Computed values

## hexagonal Zn3PtIr2La3 (P-62m, No. 189)
DFT (r2SCAN) results
number of electrons in occupied 5d states per La atom: 2.4
DOS-weighted average of E − EF over occupied La 5d states: -2.74 eV
number of electrons in occupied 4f states per La atom: 0.2
DOS-weighted average of E − EF over occupied La 4f states: -2.01 eV
number of electrons in occupied 5d states per Ir atom: 8.2
DOS-weighted average of E − EF over occupied Ir 5d states: -2.39 eV

## cubic RhFeTiGe (F-43m, No. 216)
DFT (r2SCAN) results
number of electrons in occupied 4s states per Ge atom: 1.4
DOS-weighted average of E − EF over occupied Ge 4s states: -10.13 eV
number of electrons in occupied 4p states per Ge atom: 3.2
DOS-weighted average of E − EF over occupied Ge 4p states: -4.41 eV

## cubic Pd4Co3SrO12 (Im-3, No. 204)
r2SCAN+U results
number of electrons in occupied 3d states per Co atom: 7.1
DOS-weighted average of E − EF over occupied Co 3d states: -3.95 eV
number of electrons in occupied 4d states per Pd atom: 8.0
DOS-weighted average of E − EF over occupied Pd 4d states: -4.23 eV
number of electrons in occupied 2p states per O atom: 5.0
DOS-weighted average of E − EF over occupied O 2p states: -4.27 eV

## triclinic TiRbCs2F6 (P-1, No. 2)
r2SCAN+U results
number of electrons in occupied 2p states per F atom: 5.7
barycentre of the filled part of the F 2p band referenced to the valence band edge Ev: -5.54 eV

## Ta2Se9 (C2/c)
r2SCAN+rVV10 results
number of electrons in occupied 5d states per Ta atom: 4.0
number of electrons in occupied 4p states per Se atom: 4.2
barycentre of the filled part of the Se 4p band referenced to the valence band edge Ev: -3.64 eV

## orthorhombic Sn3RhV12 (Pmmm, No. 47)
DFT (r2SCAN) results
number of electrons in occupied 3d states per V atom: 4.0
DOS-weighted average of E − EF over occupied V 3d states: -1.55 eV
number of electrons in occupied 4d states per Rh atom: 8.2
DOS-weighted average of E − EF over occupied Rh 4d states: -3.49 eV
number of electrons in occupied 5s states per Sn atom: 1.3
DOS-weighted average of E − EF over occupied Sn 5s states: -8.67 eV

## monoclinic CuAgSrSe2 (C2/m, No. 12)
DFT (r2SCAN) results
number of electrons in occupied 4d states per Ag atom: 9.8
barycentre of the filled part of the Ag 4d band referenced to the valence band edge Ev: -4.16 eV
number of electrons in occupied 3d states per Cu atom: 9.8
barycentre of the filled part of the Cu 3d band referenced to the valence band edge Ev: -2.23 eV
number of electrons in occupied 4p states per Se atom: 5.1
barycentre of the filled part of the Se 4p band referenced to the valence band edge Ev: -3.24 eV

## V2IrGa (Immm)
DFT (r2SCAN) results
number of electrons in occupied 4p states per Ga atom: 2.5
DOS-weighted average of E − EF over occupied Ga 4p states: -4.01 eV

## PdCu9Au2 (P4/mmm)
DFT (r2SCAN) results
number of electrons in occupied 4d states per Pd atom: 9.5
DOS-weighted average of E − EF over occupied Pd 4d states: -3.15 eV
number of electrons in occupied 3d states per Cu atom: 9.8
DOS-weighted average of E − EF over occupied Cu 3d states: -2.67 eV
number of electrons in occupied 5d states per Au atom: 9.7
DOS-weighted average of E − EF over occupied Au 5d states: -5.26 eV

## triclinic UIn2HgI6 (P1, No. 1)
r2SCAN+U results
number of electrons in occupied 5f states per U atom: 2.8
barycentre of the filled part of the U 5f band referenced to the valence band edge Ev: -1.28 eV
number of electrons in occupied 5p states per I atom: 5.2
barycentre of the filled part of the I 5p band referenced to the valence band edge Ev: -1.95 eV

## trigonal Sn2Ag2HfSc (P3m1, No. 156)
DFT (r2SCAN) results
number of electrons in occupied 3d states per Sc atom: 1.9
DOS-weighted average of E − EF over occupied Sc 3d states: -1.94 eV
number of electrons in occupied 5d states per Hf atom: 3.1
DOS-weighted average of E − EF over occupied Hf 5d states: -2.38 eV
number of electrons in occupied 4d states per Ag atom: 9.7
DOS-weighted average of E − EF over occupied Ag 4d states: -5.91 eV

## cubic AuSrBaAs (F-43m, No. 216)
r2SCAN+rVV10 results
number of electrons in occupied 5p states per Ba atom: 6.0
barycentre of the filled part of the Ba 5p band referenced to the valence band edge Ev: -13.35 eV
number of electrons in occupied 5d states per Au atom: 9.9
barycentre of the filled part of the Au 5d band referenced to the valence band edge Ev: -3.94 eV
number of electrons in occupied 4s states per As atom: 1.8
barycentre of the filled part of the As 4s band referenced to the valence band edge Ev: -9.38 eV